| compound | space group | system | functional | remark | transition level ε(0/-1) measured from the VBM [eV] | transition level ε(0/-1) measured down from the CBM [eV] |
|---|---|---|---|---|---|---|
| rhombohedral CdGaPS | R3m | point defect Li(Cd) | r²SCAN with HSE06 band edges | further charges may be stable | 0.39 | 1.74 |